Simulation summary

At the AM05 level, cubic perovskite cesium trichlorogermanate shows a bulk modulus of 28 GPa.